Computed values

MgCd3Zn2Te5S (space group Cm) by HSE06 hybrid DFT => ΔH_mix relative to MgCd3Zn2S6 (Cm) and MgCd3Zn2Te6 (Cm) 43.12 meV atom⁻¹